{"formula": "amorphous Al2O3 surface at a coverage of 7.2 OH per nm²", "case": "surface Al atom (bonded to 5 O; 1.9 Å below the adsorbate-free surface's top heavy atom) beside intact adsorbed AlMe2(OiPr), surface coverage 0.90 nm⁻²", "xc": "r²SCAN on r²SCAN+rVV10 geometries", "remark": "one small patch, and a learned potential made the glass; the surface is metastable, as it has a lower form; a bond of the surface opens", "Bader atomic charge q(Al) in the electronic ground state [e]": 2.50, "QTAIM charge of Al in the presence of the core hole, including the hole's charge [e]": 2.95}